orthorhombic Ba3RhO [Pnma] was studied in r²SCAN+rVV10, where its ρ equals 6.35 g cm⁻³, its cohesive energy per atom equals 4.31 eV/atom and its total density of states (TDOS) at EF equals 0.498 per eV per atom.
Within DFT (r2SCAN), Mo3Ge4Si2 [Pnma] is found to have a ρ of 7.73 g cm⁻³, a signed distance to the hull of all other phases (positive above) of 4 meV atom⁻¹, a cohesive energy per atom of 4.89 eV/atom and a total density of states (TDOS) at EF of 0.10 per eV per atom.
Within r²SCAN+rVV10, rhombohedral GdZnPO [R-3m] is found to have a volume per atom of 17 Å^3/atom.
Within DFT (r2SCAN), orthorhombic AlOF [Pmn21] is found to have a ρ of 3.67 g cm⁻³ and a cohesive energy per atom of 5.91 eV/atom.
orthorhombic Ba2BiScO5 [Ima2] was studied in DFT (r2SCAN), where its ρ equals 6.57 g cm⁻³, its signed distance to the hull of all other phases (positive above) equals 9 meV atom⁻¹ and its cohesive energy per atom equals 5.49 eV/atom.
cubic Ru2CrGe [Fm-3m] was studied in DFT (PBEsol), where its E_f equals -0.2 eV/atom.
Dy3Y2Pd2Pb [I-42m] was studied in DFT (r2SCAN) (remark: 4f moments left out), where its magnetic moment equals 0.0 μB/atom.
cubic Zn4B6O12Te [I-43m] was studied in DFT (r2SCAN), where its E_f equals -2.2 eV/atom.
Within DFT (r2SCAN), tetragonal BaPdAl [P4/nmm] is found to have a ρ of 5.15 g cm⁻³, a cohesive energy per atom of 3.86 eV/atom and a total density of states (TDOS) at EF of 0.769 per eV per atom.
Within DFT (PBEsol), orthorhombic BiOF [Fddd] is found to have a magnetic moment of 0.0 μB/atom.
Within DFT (r2SCAN), orthorhombic Rb2ZrO3 [Cmc21] is found to have an E_f of -2.7 eV/atom.
An interstitial H atom (H_i) in orthorhombic Li2Mg2AlP3 [Imm2] was studied in r²SCAN, against HSE06's band edges, where its donor ionization energy equals 0.80 eV, its defect acceptor level above the valence band edge equals 1.39 eV and its depth of the defect's deepest level from the nearer band edge equals 0.80 eV.
orthorhombic W2O5Cl2 (100) [Fmm2] was studied in r²SCAN+rVV10, where its semilocal IP equals 8.35 eV and its χ (semilocal DFT) equals 5.94 eV.
Within r²SCAN+rVV10, tetragonal LiNiP [P4/nmm] is found to have an E_f of -0.6 eV/atom.
Si: the Si(001) surface with 1 Si and 4 H added, structure 84ac94 was studied in our DFT code (PBEsol), where its energy relative to the starting structure equals -0.28 eV.
monoclinic YCBr [C2/m] was studied in r²SCAN+D4, where its volume per atom equals 22 Å^3/atom.
MoC/HfO2 (1.8 nm)/SiO2 (0.7 nm) with 1 Al in the cap plane and 2 N in the oxygen plane was studied in DFT (PBEsol), where its interfacial separation energy equals 6.30 J/m^2.
Within DFT (r2SCAN), tetragonal LaIr2Sn2 [P4/nmm] is found to have a ρ of 11.53 g cm⁻³, a signed distance to the hull of all other phases (positive above) of -24 meV atom⁻¹, a cohesive energy per atom of 5.62 eV/atom and a total density of states (TDOS) at EF of 0.53 per eV per atom.
rhombohedral AlSbO4 [R32] was studied in r²SCAN+rVV10, where its ρ equals 2.98 g cm⁻³, its signed distance to the hull of all other phases (positive above) equals 417 meV atom⁻¹ and its cohesive energy per atom equals 4.96 eV/atom.
beryllium-doped GaAs with a dopant concentration of 10^20.1 cm⁻³, grown at 900 °C with anion share 0.56 and a hydrogen partial pressure of 10^0 bar was studied in VASP (PBEsol with hybrid band edges), where its log10 of the hole concentration in cm⁻³ equals 20.06, its acceptor level EA equals 0.0202 eV, its log10 concentration at the solubility limit (at./cm³) equals 20.31 and its supersaturation (μ − μ_sat) equals -0.0666 eV.
Within DFT (r2SCAN), Ir7Al [Cmmm] is found to have a magnetic moment of 0.0 μB/atom.
cubic BaNi4In (100) [F-43m] was studied in DFT (r2SCAN), where its E_vac − EF equals 3.1 eV.
Within r²SCAN+rVV10, RbAcSbH [P4/nmm] is found to have a ρ of 5.60 g cm⁻³, a cohesive energy per atom of 3.22 eV/atom and a total density of states (TDOS) at EF of 0.092 per eV per atom.
monoclinic Cd3(OH)6·2H2O [P2/m] was studied in r²SCAN+rVV10, where its volume per atom equals 9 Å^3/atom.
⅔ H + ⅓ SH on Si(111) was studied in DFT (PBEsol) (remark: counted from the hydrogen-terminated face), where its surface stress change Δτ equals 0.109 N/m.
Within VASP and PySCF (embedded CASSCF), Cr3+-doped K2NaScF6 compressed to 2 GPa is found to have a ⁴A_2 → ²E transition energy of 2.443 eV, a ⁴T_2 absorption band maximum of 1.847 eV, a Stokes shift energy of the ⁴T_2 level of 0.311 eV and an emission photon energy of 1.536 eV.
SrPb(BO3)2 [R-3] was studied in hybrid DFT (HSE06), where its computed lowest direct bandgap equals 4.36 eV.
Within DFT (r2SCAN), CoSn-type PtTl is found to have an E_f of -0.2 eV/atom.
The (101) surface of ZnCl2 [I-42d] was studied in band alignment in G0W0 (on r²SCAN's bands), where its G0W0 ionization potential equals 10.69 eV and its EA (G0W0, most stable surface) equals 3.88 eV.
orthorhombic SrAl2 (011) [Imma] was studied in DFT (r2SCAN), where its E_vac − EF equals 2.7 eV.
niobium-doped MoS2 containing 30 mol% WS2, with a dopant concentration of 10^20.7 cm⁻³, after growth in 10^−4 bar of hydrogen at 1100 °C and anion share 0.75 followed by annealing at 675 °C was studied in VASP (PBEsol with hybrid band edges) (remark: hydrogen from H2 or its compound with the anion, whichever gives it the lower chemical potential; an upper limit), where its log₁₀ of the charge carried by compensating defects in e per cm³ equals 12.
Within VASP (PBEsol with hybrid band edges), carbon-doped GaAs with a dopant concentration of 10^18 cm⁻³, annealed at 350 °C after growth at 1000 °C, an anion share of 0 and a hydrogen pressure of 10^−3.5 bar is found to have a log10 of the hole concentration in cm⁻³ of 17.97, an acceptor level EA of 0.0205 eV, a log₁₀ of the charge carried by compensating defects in e per cm³ of 14.46 and a supersaturation (μ − μ_sat) of 0.579 eV.